- CdSnTe2 (R-3m), on the lattice of MgSnTe2: HSE06 hybrid DFT calculated energy gap 0.00 eV
- Ta2VN3 (Ima2): HSE06 hybrid DFT calculated energy gap 0.00 eV
- CaMgLa2 (Fm-3m): r2SCAN+SOC calculated energy gap 0.00 eV
- GaAl3N3As (Cm): LAK calculated energy gap 0.00 eV
- MgTi2O4 (Cmcm): DFT-LDA calculated energy gap 0.00 eV
- MgCdSn2P2As2 (P1): HSEsol calculated energy gap 1.26 eV
- ordered In0.5Al0.25Ga0.25Se (Cm): HSE06 hybrid DFT calculated energy gap 1.28 eV
- PNO (I2_12_12_1), +1% biaxial strain in the (010) plane: r2SCAN meta-GGA calculated energy gap 5.91 eV